Calculated properties

Cu2HgSiS4 (space group I-42m)
functional: r²SCAN+rVV10 with independent particles and HSE06's gap, at long wavelengths
Δn(ω→0) in the IPA: 0.072
n(0) (IPA): 2.71

hexagonal InAlSeS₂ (space group P6₁, No. 169)
functional: r²SCAN+rVV10 with independent particles and HSE06's gap, at long wavelengths
Δn(ω→0) in the IPA: 0.006
n(0) (IPA): 2.39

chalcopyrite CuGaTe₂
functional: r²SCAN+rVV10 with independent particles and HSE06's gap, at long wavelengths
Δn(ω→0) in the IPA: 0.015
n(0) (IPA): 3.19
experiment: refractive index = 2.83 (at 2480 nm)

orthorhombic Na₅AsSe₄Br₂ (space group Amm2, No. 38)
functional: r²SCAN with independent particles and HSE06's gap, at long wavelengths
Δn(ω→0) in the IPA: 0.058
n(0) (IPA): 1.99

cubic ZrV₂O₇ (space group Pa3̄, No. 205)
functional: r²SCAN+U with independent particles and r²SCAN+U's gap, at long wavelengths
Δn(ω→0) in the IPA: 0.000
n(0) (IPA): 2.06

rhombohedral Li₇Cu₂N₃ (space group R3̄m, No. 166)
functional: r²SCAN+rVV10 with independent particles and HSE06's gap, at long wavelengths
Δn(ω→0) in the IPA: 0.651
n(0) (IPA): 2.53

tetragonal Li₂BaGeTe₄ (space group I4̄2m, No. 121)
functional: r²SCAN with independent particles and HSE06's gap, at long wavelengths
Δn(ω→0) in the IPA: 0.058
n(0) (IPA): 2.57

α-Cu(IO₃)₂
functional: r²SCAN+U with independent particles and r²SCAN+U's gap, at long wavelengths
Δn(ω→0) in the IPA: 0.257
n(0) (IPA): 2.17
experiment: refractive index = 2 (α, single crystal, at 589 nm, greatest principal value)

pyrochlore Y₂Ge₂O₇
functional: r²SCAN with independent particles and HSE06's gap, at long wavelengths
Δn(ω→0) in the IPA: 0.000
n(0) (IPA): 1.95
experiment: Y2Ge2O7 (P41212): refractive index = 1.84

CuMnInSe3 (space group P-4)
functional: r²SCAN+rVV10 with independent particles and HSE06's gap, at long wavelengths
Δn(ω→0) in the IPA: 0.054
n(0) (IPA): 2.74

ZnAl10O16 (space group R3m)
functional: r²SCAN with independent particles and HSE06's gap, at long wavelengths
Δn(ω→0) in the IPA: 0.010
n(0) (IPA): 1.70

monoclinic Tl₃SbBr₆ (space group P2₁/c, No. 14)
functional: r²SCAN with independent particles and HSE06's gap, at long wavelengths
Δn(ω→0) in the IPA: 0.094
n(0) (IPA): 2.29

stannite CuZn₂GaSe₄ (space group I4̄2m, No. 121)
functional: an independent-particle absorption spectrum (r²SCAN, shifted to HSE06's gap)
Δn(ω→0) in the IPA: 0.026
polarization anisotropy of the absorption onset: 0.07 eV
n(0) (IPA): 2.62
electronic contribution to the relative permittivity at the independent-particle level: 6.86
theoretical absorption onset relative to the band gap: 0.08 eV

orthorhombic MgGa₂GeN₄ (space group Pmn2₁, No. 31)
functional: r²SCAN with independent particles and G0W0's gap, at long wavelengths
Δn(ω→0) in the IPA: 0.015
n(0) (IPA): 2.13

KScW2O8 (space group C2/m)
functional: r²SCAN with independent particles and HSE06's gap, at long wavelengths
Δn(ω→0) in the IPA: 0.027
n(0) (IPA): 2.12

rhombohedral ScSb₃Te₆ (space group R3̄m, No. 166)
functional: r²SCAN with independent particles and HSE06's gap, at long wavelengths
Δn(ω→0) in the IPA: 0.316
n(0) (IPA): 5.01